DFT results

According to r2SCAN+U, V₂OCl₂ (Fddd) has a density of 3.68 g/cm³ and an energy above the convex hull of competing phases of 199 meV per atom.
According to r2SCAN, Mo₂RuB₂ (P4/mbm) has a density of 9.44 g/cm³, an energy above the convex hull of competing phases of 93 meV per atom, a cohesive energy (E_coh) of 6.32 eV atom⁻¹ and an electronic density of states at the Fermi level N(EF) of 0.55 per eV per atom.
At the r2SCAN+rVV10 level, Tl₂Hg₃S₄ (C2/c) shows a density of 8.26 g/cm³, an energy above the convex hull of competing phases of -10 meV per atom and a cohesive energy (E_coh) of 2.45 eV atom⁻¹.
According to r2SCAN, RbLiHfF₆ (F4̄3m) has a density of 4.59 g/cm³, an energy above the convex hull of competing phases of 44 meV per atom and a cohesive energy (E_coh) of 5.21 eV atom⁻¹.
At the r2SCAN level, Hg₃S₂I₂ (R3̄m) shows a density of 6.40 g/cm³, an energy above the convex hull of competing phases of 32 meV per atom and a cohesive energy (E_coh) of 1.68 eV atom⁻¹. In experiments on Hg3S2I2 (orthorhombic, Imma), the density is 7.045 g/cm³ (X-ray density).
According to r2SCAN, TcAlB (Cmcm) has a density of 6.79 g/cm³, an energy above the convex hull of competing phases of 87 meV per atom, a cohesive energy (E_coh) of 5.76 eV atom⁻¹ and an electronic density of states at the Fermi level N(EF) of 0.25 per eV per atom.
At the r2SCAN+U level, LiNiF₄ (Cmm2) shows a density of 3.83 g/cm³.
According to PBE, NiMn₂O₅ (P1̄) has a density of 5.21 g/cm³, an energy above the convex hull of competing phases of 19 meV per atom and a cohesive energy (E_coh) of 4.97 eV atom⁻¹.
At the r2SCAN level, LaRuSi2 (Cmcm) shows a density of 6.33 g/cm³, an energy above the convex hull of competing phases of 129 meV per atom, a cohesive energy (E_coh) of 5.64 eV atom⁻¹ and an electronic density of states at the Fermi level N(EF) of 0.68 per eV per atom.
At the rev-vdW-DF2 level, Ba(PF₆)₂ (P1̄) shows a density of 3.45 g/cm³.
According to r2SCAN+rVV10, BaBeC₃ (P4/nmm) has a density of 3.10 g/cm³ and a cohesive energy (E_coh) of 5.83 eV atom⁻¹.
According to r2SCAN, KSrRu4As4 (P4/mmm) has a density of 6.65 g/cm³, an energy above the convex hull of competing phases of -6 meV per atom, a cohesive energy (E_coh) of 4.56 eV atom⁻¹ and an electronic density of states at the Fermi level N(EF) of 0.37 per eV per atom.
According to r2SCAN+rVV10, AcF₃ (P6₃/m) has a density of 6.49 g/cm³, an energy above the convex hull of competing phases of 94 meV per atom and a cohesive energy (E_coh) of 6.16 eV atom⁻¹. Measurements on AcF3 (P-3c1) find a density of 7.88 g/cm³ (printed as specific gravity).
According to r2SCAN+rVV10, CdC₂O₄ (I4₁/amd) has a density of 4.07 g/cm³, an energy above the convex hull of competing phases of 139 meV per atom and a cohesive energy (E_coh) of 5.28 eV atom⁻¹.
According to r2SCAN, ZrIr₂Sn₂Sb (P3m1) has a density of 10.83 g/cm³, an energy above the convex hull of competing phases of 26 meV per atom, a cohesive energy (E_coh) of 5.51 eV atom⁻¹ and an electronic density of states at the Fermi level N(EF) of 0.23 per eV per atom.
According to r2SCAN+U, Tl2Mn2OF5 (I4mm) has a density of 7.29 g/cm³ and an energy above the convex hull of competing phases of 52 meV per atom.